[r²SCAN] Pd7Cu2Ag3 (Fmmm): worst-axis ρ0λ = 16.3 ×10⁻¹⁶ Ω m²
[r²SCAN] CaTiPt (P4/nmm): width of the photon-energy range with hyperbolic dispersion = 0.00 eV, mean interband ε″ (800–2500 nm) = 16
[r²SCAN] Hf3Ru (Immm): mean Bader basin volume V_Bader of Hf = 17.6 Å³, mean Bader basin volume V_Bader of Ru = 24.9 Å³
[r²SCAN] 6H-perovskite Ba3CaSb2O9: number of electrons in occupied 5p states per Ba atom = 5.9, occupied Ba 5p band center relative to the valence band maximum = -10.56 eV, number of electrons in occupied 5s states per Sb atom = 0.7, occupied Sb 5s band center relative to the valence band maximum = -7.09 eV, number of electrons in occupied 5p states per Sb atom = 1.1, occupied Sb 5p band center relative to the valence band maximum = -3.75 eV